- aluminum arsenide, Cr substituting for Al, spin state with total moment 2 μB for defect charge +1 and 3 μB for defect charge 0: HSE (remark: may be a broken-symmetry spin state; such values missed their lab check) relaxation energy (charge +1, from the geometry of charge 0) 0.19 eV, Huang Rhys factor (charge +1, from the geometry of charge 0) 11, effective phonon energy (charge +1, along the +1/0 configuration coordinate) 14 meV, relaxation energy (charge 0, from the geometry of charge +1) 0.19 eV, Huang Rhys factor (charge 0, from the geometry of charge +1) 11, effective phonon energy (charge 0, along the +1/0 configuration coordinate) 15 meV
- Ga–N bond cleavage in Ga(NH2)2(NH3)-NHGa(NH2)2(NH3) (a cluster model of GaN) by HF in aqueous solution, 3 additional explicit water molecules, 1 M etchant, alternative to the lowest pathway found, incoming group binds to the metal first: PBE0-D3(BJ)/SMD//B3LYP-D4 (remark: this method missed its lab check; the metal has fewer neighbors than in many solids, so may react far more easily than its film; the metal may hold too few waters; ωB97M-V's barriers on metals are below measured ones; forms with a further bridge, which can be much lower, were left out) Gibbs energy barrier at 25 °C (largest rise from the reactants or any minimum reached first) 65.9 kJ/mol
- gaseous CClBr3, name: tribromochloromethane: binary-encounter-Bethe (BEB) theory on G0W0 levels//ωB97X-D3(BJ) (remark: not checked against measurements) electron-impact ionization rate coefficient (Maxwellian electrons, kT = 2 eV) 4.9e-16 m³/s, electron-impact ionization rate coefficient (Maxwellian electrons, kT = 3 eV) 4.2e-15 m³/s, electron-impact ionization rate coefficient (Maxwellian electrons, kT = 5 eV) 2.7e-14 m³/s, electron-impact ionization rate coefficient (Maxwellian electrons, kT = 10 eV) 1.4e-13 m³/s
- α-Al2O3 (space group R-3c), Mg on Al's site, net spin 1 μB at charge 0 and 0 μB at charge -1: HISS mass-weighted displacement ΔQ between the charge states (0/-1) 1.72 amu^½ Å, largest displacement of an atom between the charge states (0/-1) 0.17 Å
- gallium nitride, P substituting for N adjacent to Be substituting for Ga, charge +1, C1 symmetry, local vibrational mode: the 3rd highest of 8, mainly a stretch of P-Be, in a phonon gap: r²SCAN (remark: its lab check passed, but had no case like this) harmonic wavenumber 515 cm-1
- a shorted capacitor of polar (Pca21) Hf0.5Zr0.5O2 (111) between Rh(111) electrodes, 6 cation planes thick, ordered alloy, fcc Rh strained to fit the film, abrupt single-domain model, polarization counted from cubic fluorite, with 1/2 N added for each outermost cation at its top interface: r²SCAN+rVV10 (remark: not checked against measurements) difference between the polarities in the two interfaces' mean electron barrier (polarized up minus down) -0.19 eV, energy difference between the polarities (polarized up minus down) -0.27 J/m², voltage on the top electrode that makes both polarities equally stable (to first order) 0.44 V
- zinc oxide, O vacancy adjacent to In substituting for Zn, μ_tot(q = +3) = 0 μB, μ_tot(q = +2) = 1 μB, q = +3 in a metastable atomic configuration: r²SCAN (remark: one charge is never the lowest (negative U); the pair isn't bound at some charges; one charge would lose its carrier to a band; this method missed its lab check) transition level above valence band (+3/+2) -0.44 eV, transition level below conduction band (+3/+2) 1.69 eV
- gallium arsenide, interstitial Ca atom, at the global minimum of its migration energy profile: GGA-PBEsol (remark: the same calculation in r2SCAN missed its lab check) isotropic principal value of the elastic dipole (positive if it expands the crystal) (charge +2, Fermi level at the valence band top) 12.1 eV
- interstitial O near the interface of amorphous Al2O3 on bixbyite In2O3(001), 2.7 Å into the amorphous Al2O3 from interface 2, bonded to 1 Al + 1 In + 1 O at charge +2, bonded to 2 Al + 2 In at charge -2: HSE (remark: one site in one model; one charge is only metastable; the defect moves or rebonds away from this site; not converged with the cell's size; its depth differs with its charge; this method missed its lab check) transition level above valence band of bixbyite In2O3 (0/-1) 2.67 eV, transition level below conduction band of bixbyite In2O3 (0/-1) -0.07 eV, transition level above valence band of amorphous Al2O3 (0/-1) 2.32 eV, transition level below conduction band of amorphous Al2O3 (0/-1) 3.12 eV
- O interstitial near the amorphous Al2O3/amorphous InGa3Zn2O8 interface, 0.2 Å inside amorphous Al2O3 from interface 1, 1×Ga + 1×O bonding in charge state +1, 2×Ga + 1×Zn in charge state -2: HSE (remark: one site in one model; a metastable level; its depth differs with its charge; this method missed its lab check) transition level above valence band of amorphous Al2O3 (-1/-2) 1.59 eV, transition level below conduction band of amorphous Al2O3 (-1/-2) 3.85 eV
- amorphous In-Ga oxide (In:Ga = 2:1), In atom (with a share of the trapped electrons; neighbours O at 2.16, 2.21, 2.39 and 2.52 Å; nearest metal In at 3.09 Å; 2.83 Å from the defect) at interstitial H (charge -1; as a hydroxyl; nearest metals In at 2.5 Å, Ga at 2.7 Å, In at 2.8 Å, In at 2.8 Å and Ga at 2.9 Å): LAK on r²SCAN geometries (remark: such values missed their lab check, which had only other elements; a learned potential made the glass; it may ionize in a larger cell; metals trap two of the electrons, and in HSE06 such forms are almost never as stable as charge +1; includes a lasting rearrangement of the glass) quadrupole coupling C_Q of ¹¹⁵In -331 MHz, field-gradient asymmetry η 0.43
- TiSi2(111) surface reaction SiH3CH3* → SiH2CH3* + H* (C54 structure, Si-terminated slab, 17.6 at./nm² of preadsorbed Ti), surface cell area 1.36 nm²: rev-vdW-DF2 (remark: not checked against measurements; the program warned about an electronic state; an adsorbed state may be short-lived; it may split as it lands) reaction energy (each species adsorbed separately) -0.77 eV
- Ga–As bond cleavage in Ga(OH)2(H2O)-AsH2 (a cluster model of GaAs) by H3PO4 in aqueous solution, pathway with the entering group first bound to the metal, at 1 M etchant with 3 more explicit waters: LC-ωPBE-D3(BJ)/SMD//B3LYP-D4 (remark: this method missed its lab check; includes the metal's uptake of water; the metal may hold too few waters) Gibbs energy of the product complex relative to the separated reactants (25 °C) -15.4 kJ/mol
- otherwise H-terminated InN(0001)-(2×2) with N adatoms, reaction C2H5* + H* → C2H6(g) (recombinative desorption) at an adatom and the nearest rest atom (N-C2H5 and In-H), 1.30 nm² surface cell: rev-vdW-DF2//r²SCAN+rVV10 (remark: r2SCAN+rVV10 missed its lab check on barriers) activation barrier 3.62 eV, reverse barrier (from the adsorbed products) 2.29 eV
- tetragonal GaAlSb2 (space group P-4m2, no. 115), Er substituting for Ga, chemically ordered alloy: DD-RSH-CAM only stable charge 0.00 e
- polar orthorhombic (Pca21) Hf0.5Zr0.5O2 with Sr on 6.25% of the cation sites and Ta on 12.5% of the cation sites, stress-free, one quasi-random Hf13Zr13Ta4Sr2O64 cell, uniform polarization reversal with the polar and spacer layers swapping roles: GGA-PBEsol (remark: not checked against measurements; another path to the same state is lower) switching barrier 60.9 meV per formula unit